First-principles data

Compound, Symmetry, Case, Method, Remark, Result
α-Al2O3, R-3c, "C on O's site next to Y on Al's site, charge 0, spin 1, about C1 symmetry, nucleus: Al with 5 O at 1.84 to 2.02 Å and 1 C at 2.10 Å, 2.1 Å from the atom with the most spin", HSE06 hybrid DFT, -, aluminum-27 nuclear quadrupole coupling eQV_zz/h -3.98 MHz; asymmetry of the EFG tensor 0.64; net spin within the atom's Voronoi cell 0.058 electrons; s-projected spin magnetization within the atom's PAW sphere 0.007 electrons; local p-channel spin population (PAW-sphere projection) 0.018 electrons; atomic d spin population ρd (PAW sphere) 0.013 electrons
amorphous Ga-Zn mixed oxide with a molar Ga-to-Zn ratio of 1:1, -, "Ga atom (bonded to 4 O; 3.00 Å from the defect) at interstitial H (charge -1; as a hydroxyl; nearest metals Ga at 2.4 Å, Zn at 2.5 Å, Zn at 2.5 Å, Ga at 2.8 Å and Ga at 3.0 Å)", LAK on r2SCAN geometries, such values missed their lab check; a learned potential made the glass; metals trap two of the electrons, ⁷¹Ga quadrupolar coupling constant C_Q -14.0 MHz
free-standing 6-cation-layer (10-11) slab of hexagonal P-3m1 La2O3, -, "2×1 slab with HF adsorbed on both sides, 3 per 55 Å² on each, indexed to a 3.9 × 3.9 × 6.1 Å cell", LDA on r2SCAN+rVV10 geometries, not checked against measurements; sensitive to the arrangement of H, abs(E_vac(top face) − E_vac(bottom face)) 0.01 eV
α-cristobalite SiO2(101) with a single-silanol surface concentration of 4.9 × 10¹⁴ cm⁻², -, "reaction O-BMe2* + NH3 → O-BMe(NH2)* + CH4 (co-reactant's ligand exchange; following O-H* + BMe3 → O-BMe2* + CH4; the grafted B is bonded to one O of the surface), 1.63 nm² supercell", HSE06-D3(BJ)//r2SCAN+rVV10 with a ωB97M-V cluster correction, r2SCAN+rVV10 missed its lab check on barriers, intrinsic activation energy (adsorbed state to transition state) 1.77 eV; TS energy relative to isolated reactants 0.80 eV; reverse activation energy relative to the adsorbed products 2.26 eV
unmodified NiAl (110) surface, -, "ordered monolayer of the thiol C2H6S (R-SH → RS* + ½ H2, R = ethyl)", optB88-vdW on rev-vdW-DF2 geometries, "not checked against measurements; a small difference, which magnifies errors", energy change per molecule added on taking the packing density from 3.46 to 4.33 per nm² (negative if energy is released) -1.2 eV
amorphous In-Ga-Zn oxide (In:Ga:Zn = 4:1:1), -, "H atom (neighbours In at 1.78 Å (which has 5 O); nearest O at 2.56 and 2.62 Å; H at 1.62 Å) at two interstitial H from a split H2 (charge 0; as one H on metal and a hydroxyl; the metals nearest to either H are In at 1.8 Å, In at 2.6 Å, In at 2.6 Å, In at 2.6 Å and In at 2.7 Å)", r2SCAN meta-GGA, "such values missed their lab check, which had only other elements; a learned potential made the glass", nuclear quadrupole coupling constant C_Q of ²H 0.049 MHz; asymmetry ηQ of the quadrupole coupling tensor 0.20
gas-phase protolysis Rh(MeCp)(chd) + HBr → Rh(chd)Br + MeCpH, -, "MeCpH: 1-methylcyclopentadiene, chd: 1,3-cyclohexadiene", ωB97X-D3(BJ), -, reaction entropy change ΔS at 298 K and a pressure of 1 bar 49.6 J/(mol K); reaction zero-point energy change ΔE_ZPE 8.8 kJ mol⁻¹
H3PO4-mediated Sc–O bond scission in the Sc2O3 model cluster Sc(OH)2(H2O)-OSc(OH)2(H2O) in water, -, "3 additional explicit waters, etchant concentration 1 mol L⁻¹, via initial coordination of the entering ligand to the metal, not the lowest route located", ωB97M-V/SMD//B3LYP-D4, "this method missed its lab check; a structure keeps a stray imaginary mode; the metal has fewer neighbors than in many solids, so may react far more easily than its film; the metal may hold too few waters; ωB97M-V's barriers on metals are below measured ones; forms with a further bridge, which can be much lower, were left out", Gibbs free energy barrier at 25 °C (largest rise from the reactants or any preceding minimum) 48.9 kJ mol⁻¹
amorphous In-Ga-Zn oxide (In:Ga:Zn = 10:1:1), -, "Zn atom (bonded to 4 O; 2.75 Å from the defect) at interstitial H (charge -1; as H on metal; nearest metals In at 1.8 Å, Zn at 2.7 Å, In at 2.9 Å, In at 3.3 Å and Ga at 3.3 Å)", HSE06 on r2SCAN geometries, such values missed their lab check; a learned potential made the glass; the structure isn't a minimum in HSE06; usually not the lowest form at this charge, C_Q(⁶⁷Zn) 30.2 MHz
ordered Hf0.5Zr0.5O2, Pc, "Sc_Hf-H_i, polar orthorhombic phase, Hf and Zr in alternate (001) planes, charge +1, spin 1/2, about C1 symmetry, nucleus: Sc with 7 O at 2.05 to 2.32 Å and 1 H at 2.28 Å, part of the defect, 2.15 Å from the atom with the most spin", PBEsol on HSE06 geometries, -, net spin within the atom's Voronoi cell -0.011 electrons
"a-Si:H (10% H, H12Si108 cell)", -, "reaction Si-Si + CH3OH → Si-OCH3 + H-Si of one molecule with one Si-Si bond, for one 2.36 Å bond taken as typical, between an attacked Si with 4 Si nearest neighbours and a leaving Si with 4, at 88°, 102° and 111° to the bond", r2SCAN on r2SCAN+rVV10 geometries, not checked against measurements; a learned potential made the glass; some cells of the glass have a lower form, pre-reaction complex (PRC) formation energy from the free gas molecule and the empty glass host 0.31 eV
gas-phase dissociation B(iPr)3 → B(iPr)2 + iPr, -, -, ωB97M-V//ωB97X-D3(BJ), not checked against measurements, D_0 4.16 eV
Si32P4O74 model of phosphosilicate glass with one phosphorus atom per eight silicon atoms, -, "reaction P=O + HCl → P(Cl)-OH of one molecule with one P=O bond, at one 1.45 Å bond picked as typical, with the attacked P bonded to O at 1.45, O at 1.57, O at 1.58 and O at 1.58 Å, and the double bond's O to 1 P, in the product", r2SCAN+rVV10, the glass is a bond-switching model, Bader charge on P at the site of attack 3.55 e; Bader charge on the O atom of the double bond -1.41 e; Bader charge on the Cl atom of the molecule -0.57 e; transferred-H Bader charge 0.66 e
interfacial W at coincident Cu(111)/Ti(0001), -, "solute coverage 1 atom per 0.66 nm², 4:3 coincidence cell, 30° rotation, Ti strained -0.6% and -0.6%", r2SCAN meta-GGA, "not checked against measurements; an idealized interface, with no sites tried inside the Ti; the conductor would break within itself first", "ΔE_seg at the Ti fracture surface, referenced to the substitutional solute in bulk Cu (< 0 favors segregation) 0.53 eV"
diffusion of the pair of substitutional Mo and a vacancy on Ni sites in bulk MnP-type NiSi, -, -, RPBE, not checked against measurements, activation barrier for migration 1.90 eV
adsorbate-free Co(0001), -, "Al atom (in C2H6Al; bonded to 2 C, and to 3 Co of the surface) of the adsorbed product of the step AlHMe2 → AlMe2* + H*, coverage 1.19 × 10¹⁴ cm⁻²", r2SCAN ΔSCF on r2SCAN+rVV10 geometries, not checked against measurements; the product may have lower forms, "core-level Al 2p3/2 binding-energy shift (relative to Al bonded to H and 2 C in gaseous AlHMe2, after adding the adsorbate-free surface's work function) -2.47 eV; initial-state part of the Al 2p3/2 shift (relative to Al bonded to H and 2 C in gaseous AlHMe2, after adding the adsorbate-free surface's work function) 0.87 eV; final-state (screening) part of the Al 2p3/2 shift (relative to Al bonded to H and 2 C in gaseous AlHMe2, after adding the adsorbate-free surface's work function) -3.34 eV"
MgAl2O4 spinel, Fd-3m, "Sr on Al's site, with the pure elements as reservoirs", HSE06 hybrid DFT, a lower state may be missing; not checked against measurements, energy of defect formation with the Fermi level at the gap centre 4.60 eV; favoured charge state with the Fermi energy at the middle of the band gap -1 e; defect formation energy at the valence band maximum (q = +1) 6.65 eV; defect formation energy at the valence band maximum (q = 0) 7.17 eV; defect formation energy at the valence band maximum (q = -1) 8.19 eV
gas-phase oxidative addition WCp2 + PH3 → WH(PH2)Cp2, -, -, transition-state theory with Eckart tunneling on PBE0-D3(BJ)//ωB97X-D3(BJ), "the same calculation in ωB97M-V missed its lab check on rates; needs a change of spin, so may be far slower; may be far slower at low pressure; a path in another spin may be far faster; strong spin-orbit coupling is left out", log10 of the HPL rate coefficient (cm³ molecule⁻¹ s⁻¹) on the triplet PES at 100 °C -25.7; log10 of the HPL rate coefficient (cm³ molecule⁻¹ s⁻¹) on the triplet PES at 200 °C -22.9; log10 of the HPL rate coefficient (cm³ molecule⁻¹ s⁻¹) on the triplet PES at 300 °C -21.1; log10 of the HPL rate coefficient (cm³ molecule⁻¹ s⁻¹) on the triplet PES at 400 °C -19.8
SiH3(NiPr2) adsorbed on amorphous HfO2 with 6.7 F per nm², -, "coverage 0.84 per nm², intact", RPBE-D3//r2SCAN+rVV10, "not checked against measurements; one small patch, and a learned potential made the glass; the surface is metastable, as it has a lower form", binding energy to the surface (negative if bound) -0.97 eV
OsAl, Pm-3m, "free-standing 1.48 nm thick (110) film, 7 atomic layers, 300 K, current along [1-10]", RPBE on rescaled r2SCAN geometries, not checked against measurements, "ballistic-limit G/W 17.7 G₀/nm; Sharvin conductance per unit cross section GSh/A 0.915 ×10¹⁵ S/m²; Sharvin conductance per unit area relative to the bulk value 0.686; relative conductivity σ/σ_bulk (constant-τ approximation, same τ for both) 0.510"
adsorbate-free Cu(111), -, "N atom (bonded to 2 C and Si, and to Cu of the surface) of intact adsorbed SiH2(NEt2)2, coverage 0.67 × 10¹⁴ cm⁻²", RPBE ΔSCF on r2SCAN+rVV10 geometries, not checked against measurements, "core-level N 1s binding-energy shift (relative to N bonded to 2 C and Si in gaseous SiH2(NEt2)2, after adding the adsorbate-free surface's work function) -0.20 eV"
gas-phase reaction Hf(CH3)2Cp2 + SiCl(OSiH3)3 → Hf(CH3)Cp2Cl + Si(CH3)(OSiH3)3, -, second reactant: a molecular model of a chloride; surface modeled: silica, transition-state theory with Eckart tunneling on ωB97M-V//ωB97X-D3(BJ), "not checked against measurements; part of the path wasn't followed, so the barrier may be higher", "log10 rate constant (cm3 molecule-1 s-1, 100 °C, high-P limit) -33.9; log10 rate constant (cm3 molecule-1 s-1, 200 °C, high-P limit) -30.5; log10 rate constant (cm3 molecule-1 s-1, 300 °C, high-P limit) -28.3; log10 rate constant (cm3 molecule-1 s-1, 400 °C, high-P limit) -26.7"
"amorphous mixed oxide of indium, gallium and zinc in the atomic proportions 1:2:1", -, "O atom (bonded to 2 In and 1 Zn; 3.03 Å from the defect) at an O vacancy (charge +2; the missing O was bonded to 2 In, 1 Ga and 1 Zn; nearest metals In at 2.3 Å, In at 2.5 Å, Ga at 2.5 Å, Zn at 2.5 Å and In at 3.3 Å)", LAK on r2SCAN geometries, such values missed their lab check; a learned potential made the glass, ¹⁷O quadrupole coupling C_Q (eQV_zz/h) 4.75 MHz
adsorbate-free Rh(111), -, "C atom (in C8H13Pt; bonded to 3 H and Pt; C-Pt 2.05 Å) of the adsorbed product of the step Pt(MeCp)Me3 → Pt(MeCp)Me2* + Me*, coverage 1.01 × 10¹⁴ cm⁻²", r2SCAN ΔSCF on r2SCAN+rVV10 geometries, not checked against measurements; the product may have lower forms, "initial-state part of the C 1s shift (relative to C bonded to 3 H and Pt in gaseous Pt(MeCp)Me3, after adding the adsorbate-free surface's work function) 1.11 eV"